DFT results

HSE06 predicts that Sr4Ca4Ti3Ge5O24 in P1 has a theoretical energy gap of 4.38 eV. r2SCAN+rVV10 gives CdSnSb₂ in #156 a theoretical energy gap of 0.00 eV. r2SCAN+U predicts that Sr4Ni2O7 in Cmce has a theoretical energy gap of 0.79 eV. r2SCAN+rVV10 predicts that Rb₂Cr₂Se₂S in #12 has a theoretical energy gap of 0.88 eV. r2SCAN+U gives InGaTiO5 in Pnma a theoretical energy gap of 3.06 eV. r2SCAN predicts that TiV₂Co₉ in #164 has a theoretical energy gap of 0.00 eV. r2SCAN+rVV10 gives CoGeNS2 in P4/mmm a theoretical energy gap of 0.00 eV. HSE06 gives VS in #194 a theoretical energy gap of 2.67 eV. HSE06 gives CsClO4 in P4/nbm a theoretical energy gap of 7.36 eV. r2SCAN predicts that MnFe₂Ir in #38 has a theoretical energy gap of 0.00 eV. HSE06 gives AcTaO4 in C2/c a theoretical energy gap of 5.90 eV. r2SCAN predicts that YNiPt in #194 has a theoretical energy gap of 0.00 eV. HSE06 predicts that ordered Rb₀.₈₇₅Na₀.₁₂₅Ge₀.₇₅Si₀.₂₅ in #205 has a theoretical energy gap of 2.00 eV. HSE06 gives GeSi₂H in #2 a theoretical energy gap of 1.71 eV. HSE06 gives NaMgIrH₆ in #129 a theoretical energy gap of 4.84 eV. Measurements on Cs2Cd3Te4 (Ibam) find a band gap of 2.45 eV (direct). r2SCAN+rVV10 gives Cs₂Cd₃Te₄ in #72 a theoretical energy gap of 2.17 eV.